* BeO (P42/mnm), electrons: HSE06 with spin–orbit coupling Seebeck coefficient at 300 K (doping 1e+18 per cm³) -422 μV/K, Seebeck coefficient at 300 K (doping 1e+19 per cm³) -230 μV/K, Seebeck coefficient at 300 K (doping 1e+20 per cm³) -78 μV/K
* BaTe3 (P-421m), electrons: r2SCAN with spin–orbit coupling (remark: The undoped crystal's own electrons and holes change the coefficient by 10 μV/K or more up to 10¹⁸ per cm³ at 900 K, and the second set's often at heavier doping and lower temperature too. Those values hang on the gap, and on giving electrons and holes the same relaxation time. r2SCAN usually makes a gap too narrow. HSE06 gives these bands a gap of 1.38 eV) Seebeck coefficient at 300 K (doping 1e+18 per cm³) -485 μV/K, Seebeck coefficient at 300 K (doping 1e+19 per cm³) -288 μV/K, Seebeck coefficient at 300 K (doping 1e+20 per cm³) -115 μV/K, Seebeck coefficient at 300 K (doping 1e+21 per cm³) -58 μV/K